First-principles data

According to HSE06 on r2SCAN geometries, an O atom (bonded to 2 In, 1 Ga and 1 Zn at 1.85 to 2.25 Å) in amorphous InGaZnO4 of low density (5.24 g/cm³) (defect-free, quenched sample 7) (remark: such values missed their lab check; a learned potential made the glass) has a nuclear quadrupole coupling constant C_Q of ¹⁷O of -2.07 MHz.